crystal	space group	system	functional	remark	result
CCCC(ads) → CCC(ads) + C(ads) on Si-terminated Mo$_3$Si(110)	-	-	optB88-vdW//rev-vdW-DF2	the same calculation in rev-vdW-DF2 missed its lab check	activation barrier relative to the adsorbed reactant 1.87 eV
clean tungsten (110) surface	-	reaction [C8H20NSi]* + HfCp(NMe2)3 → NMe2* + [C8H20NSi]Hf(C5H5)(NMe2)2* (HfCp(NMe2)3 = (cyclopentadienyl)tris(dimethylamido)hafnium) at a full inhibitor layer of butyl(dimethylamino)dimethylsilane (bound by SiMe2(nBu)(NMe2) → SiC8H20N* + ½ H2; 2.0 per nm²), less one molecule per cell,, A = 1.48 nm² per cell	rev-vdW-DF2//r2SCAN+rVV10	not checked against measurements	apparent barrier (transition state vs. separated reactants) 1.53 eV; activation energy from the adsorbed state 2.34 eV; reaction energy from the separated reactants to the adsorbed products -0.26 eV
tetragonal P42/nmc ZrO$_2$ with Ga substituting 6.25% of the cation sites and charge-compensating vacancies on 1.56% of the O sites	-	epitaxial constraint: polar phase (111), biaxial strain 0%, orientation of lowest energy for this phase, 1 SQS, Zr$_{30}$Ga$_2$O$_{63}$	HSE06 on r2SCAN+rVV10 geometries	not checked against measurements	computed VBM–CBM gap (counting any defect levels) 5.51 eV
clean a-HfO$_2$ surface	-	MoCl5 adsorbed on a full inhibitor layer of aniline (bound by aniline → C6H6N* + H*; 1.7 per nm²), 1.19 nm² periodic slab, gas held at 10 Pa	transition-state theory on rev-vdW-DF2//r2SCAN+rVV10	not checked against measurements; one patch of a glass that a learned potential made; with estimated vibrations	log10 of the equilibrium fractional coverage by the intact molecule at 400 °C, ignoring reactions 0.0
*CH$_2$NH$_2$ → *CH$_2$NH + *H on NiSi$_2$(111) (Si-terminated)	-	-	harmonic transition-state theory on r2SCAN+rVV10//rev-vdW-DF2	the same calculation in rev-vdW-DF2 missed its lab check on barriers	log10 of the forward rate constant in s⁻¹ at 200 °C 1.8; log10 of the forward rate constant in s⁻¹ at 300 °C 3.5; log10 of the forward rate constant in s⁻¹ at 400 °C 4.8; log10 of the reverse rate coefficient in s⁻¹ per surface site at 300 °C, for unit coverages of the reacting species 4.3
amorphous 1:1:2 indium-gallium-zinc oxide	-	O atom (bonded to 2 In and 1 Ga; 3.36 Å from the defect) at interstitial H (charge -1; as H on metal; nearest metals Zn at 1.5 Å, In at 2.0 Å, In at 3.3 Å, Zn at 3.6 Å and In at 3.7 Å)	HSE06 on r2SCAN geometries	such values missed their lab check; a learned potential made the glass; usually not the lowest form at this charge; includes a lasting rearrangement of the glass	electric quadrupole coupling constant C_Q of the O-17 nucleus 4.84 MHz
NH$_2$(ads) on Al$_3$Sc(111), mixed Al–Sc termination	-	in-plane cell area 1.16 nm²	RPBE//rev-vdW-DF2	not checked against measurements	average formation energy per adsorbate at a coverage of 0.9 nm⁻², relative to gas-phase NH$_3$ and H$_2$ -0.57 eV; average formation energy per adsorbate at a coverage of 3.4 nm⁻², relative to gas-phase NH$_3$ and H$_2$ -0.57 eV; average formation energy per adsorbate at a coverage of 5.2 nm⁻², relative to gas-phase NH$_3$ and H$_2$ -0.46 eV; average formation energy per adsorbate at a coverage of 6.9 nm⁻², relative to gas-phase NH$_3$ and H$_2$ -0.40 eV; average formation energy per adsorbate at a coverage of 8.6 nm⁻², relative to gas-phase NH$_3$ and H$_2$ -0.35 eV; average formation energy per adsorbate at a coverage of 10.3 nm⁻², relative to gas-phase NH$_3$ and H$_2$ -0.32 eV
reaction Ir(acac)(CO)2* → Ir(acac)(CO)* + CO* on Ir(211)	-	acac: acetylacetonate	harmonic transition-state theory on optB88-vdW//rev-vdW-DF2	the same calculation in rev-vdW-DF2 missed its lab check on barriers	log10 of the forward rate constant in s⁻¹ at 200 °C 12.7; log10 of the forward rate constant in s⁻¹ at 300 °C 12.7; log10 of the forward rate constant in s⁻¹ at 400 °C 12.7; log10 of the reverse rate coefficient in s⁻¹ per surface site at 300 °C, for unit coverages of the reacting species 8.0; reactive sticking coefficient at 300 °C (log10) 0.0
gas-phase reaction InH3 → InH2 + H	-	-	PBE0-D3(BJ)	-	d(In-H) to the leaving ligand in the reactant 1.725 Å; total Mayer-Wiberg bond order to the leaving ligand 0.94; inverse compliance constant of the breaking bond 189 N/m; total Bader charge of the departing ligand in the reactant complex -0.37 e; electronic dissociation energy to unrelaxed fragments 303 kJ mol⁻¹
amorphous 2:2:1 indium-gallium-zinc oxide	-	In atom (bonded to 5 O; 2.98 Å from the defect) at interstitial H (charge -1; as H on metal; nearest metals Ga at 1.5 Å, Ga at 2.5 Å, In at 2.6 Å, In at 3.0 Å and In at 3.1 Å)	r2SCAN	such values missed their lab check, which had only other elements; a learned potential made the glass; usually not the lowest form at this charge; includes a lasting rearrangement of the glass; the sign means little, as η is near 1	nuclear quadrupole interaction constant C_Q(¹¹⁵In) -264 MHz; EFG tensor asymmetry 0.90
TaF(OH)⁻(g) → Ta(OH)⁻(g) + F(g)	-	-	ωB97M-V//ωB97X-D3(BJ)	not checked against measurements; a ground state's spin is unsure	fragmentation energy at 0 K 7.24 eV
bare Ru(0001) versus amorphous Si$_3$N$_4$ with surface densities of 4.3 nm⁻² NH$_2$ and 4.3 nm⁻² NH	-	initial uptake of bis(ethylcyclopentadienyl)ruthenium after the inhibitor chlorotrimethylsilane (100 Pa; a layer with a one-molecule gap in each cell wherever it stays), p$_{precursor}$ = 10 Pa	transition-state theory on optB88-vdW//r2SCAN+rVV10 (no better than guessing on published processes)	r2SCAN+rVV10 missed its lab check on sticking probabilities; first steps on ideal surfaces, not a film's selectivity; one patch of a glass that a learned potential made; the slab has a lower form; this approach missed its lab check on selectivity; uptake on Ru(0001) may be too high; uptake on Si3N4 is rough	log10 uptake rate on Ru(0001) minus log10 uptake rate on Si$_3$N$_4$ at 150 °C 20.4; log10 uptake rate on Ru(0001) minus log10 uptake rate on Si$_3$N$_4$ at 250 °C 17.5
clean platinum (111) surface	-	reaction Mo(cht)(CO)3 → C10H7MoO3* + H* (by C-H scission; Mo(cht)(CO)3 = tricarbonyl(cycloheptatriene)molybdenum), 1.07 nm² periodic slab, gas held at 10 Pa	transition-state theory on rev-vdW-DF2//r2SCAN+rVV10	this method missed its lab check on sticking probabilities; a lower, reacted state exists; crowded by its periodic images; its electronic state is in doubt; the adsorbed molecule has a nearly broken bond	k$_B$ T² d ln k/dT for the reaction from the adsorbed state at 250 °C 1.05 eV; decadic logarithm of the rate coefficient in s⁻¹ for reaction out of the adsorbed state at 250 °C 3.9
clean ruthenium (0001) surface	-	reaction [CH3S]* + Ru(tmm)(CO)3 → [CH3S]Ru(tmm)(CO)2* + CO (Ru(tmm)(CO)3 = tricarbonyl(trimethylenemethane)ruthenium) at a full inhibitor layer of methanethiol (bound by MeSH → CH3S* + ½ H2; 6.3 per nm²), less one molecule per cell,, 1.57 nm² periodic slab, gas held at 10 Pa	transition-state theory on r2SCAN+rVV10	not checked against measurements; a spectator ligand has slipped on or left its metal; from a constrained structure, not a true saddle; the product can fall back, so it assumes a further step that takes 1 s; the separated products may be too high; with estimated vibrations	log₁₀ of the net reaction rate per surface site (s⁻¹) at 150 °C, side reactions ignored -5.4; log₁₀ of the net reaction rate per surface site (s⁻¹) at 250 °C, side reactions ignored -6.2; log₁₀ of the net reaction rate per surface site (s⁻¹) at 350 °C, side reactions ignored -5.2
gas-phase EI fragmentation pathway HfCl$_3$(OH) + e⁻ → HfCl$_2$(OH) + Cl⁺ + 2e⁻	-	-	PBE0-D3(BJ)//ωB97X-D3(BJ)	not checked against measurements	thermodynamic energy threshold E$_{thr}$ at 0 K 18.19 eV
C	Fd-3m	La on C's site, charge -1, no free-carrier scattering, 1e20 defects/cm³	HSE06 (partly with r2SCAN force constants) + T-matrix and Boltzmann transport	the same calculation in r2SCAN missed its lab check on dopants that give free carriers; from a small supercell, whose images affect the defect strongly	lattice thermal conductivity at 300 K with a boundary scattering length of 20 nm 60.2 W/mK; lattice thermal conductivity at 300 K with a boundary scattering length of 100 nm 154 W/mK; lattice thermal conductivity at 300 K with a boundary scattering length of 1000 nm 273 W/mK